r²SCAN gives tetragonal ScTa2Au2 (I4/mmm) a formation energy of -0.24 eV atom⁻¹. PBE gives cubic LiMgCuSi (F-43m) a formation energy of -0.13 eV atom⁻¹. r2SCAN+D4 gives orthorhombic NOI (Pnma) a formation energy of 0.17 eV atom⁻¹. r2SCANh gives trigonal BaAlGeH (P3m1) a formation energy of -0.66 eV atom⁻¹. r2SCAN+U gives Li3Co5O8 (R-3m) a formation energy of -1.53 eV atom⁻¹. r²SCAN predicts that cubic NaBa2TcO6 (Fm-3m) has a formation energy of -2.36 eV atom⁻¹. r2SCAN+U gives monoclinic Cs4Mn3F12 (P2/m) a formation energy of -2.94 eV atom⁻¹. r²SCAN gives cubic La3Cu3Bi4 (I-43d) a formation energy of -0.77 eV atom⁻¹. r²SCAN gives hexagonal LiMn4GaSe6 (P63) a formation energy of -0.97 eV atom⁻¹. r2SCAN+U gives LiFe2O2(BO3) (P2/m) a formation energy of -2.08 eV atom⁻¹. r²SCAN predicts that triclinic Cu3MoO6 (P1) has a formation energy of -1.21 eV atom⁻¹. r2SCAN+rVV10 predicts that monoclinic La4C2Cl5 (P2/m) has a formation energy of -1.98 eV atom⁻¹. r2SCAN+rVV10 predicts that monoclinic BaSi3P2Se4 (C2/c) has a formation energy of -0.79 eV atom⁻¹. r²SCAN predicts that trigonal Rb2KAu7 (P3m1) has a formation energy of -0.28 eV atom⁻¹. r²SCAN predicts that Y2Co15Ni2 (R-3m) has a formation energy of -0.08 eV atom⁻¹. r2SCAN+rVV10 predicts that tetragonal NaBa2AsTe (P4/nmm) has a formation energy of -1.36 eV atom⁻¹. r2SCAN+rVV10 predicts that monoclinic La4C2I5 (C2/m) has a formation energy of -1.39 eV atom⁻¹. r²SCAN predicts that tetragonal EuTaO4 (I41/a) has a formation energy of -3.24 eV atom⁻¹. HSE06+D3 gives NaBiS2 (R-3m) a formation energy of -0.87 eV atom⁻¹. r2SCAN+U predicts that CdI2-type CoO2 has a formation energy of -0.83 eV atom⁻¹. r²SCAN predicts that hexagonal YPt4Al (P63mc) has a formation energy of -1.03 eV atom⁻¹. PBE gives hexagonal MnBe2 (P63/mmc) a formation energy of -0.25 eV atom⁻¹. r²SCAN gives orthorhombic LuRh2B2 (Fddd) a formation energy of -0.71 eV atom⁻¹. PBE predicts that orthorhombic ZrWZn (Imma) has a formation energy of -0.06 eV atom⁻¹.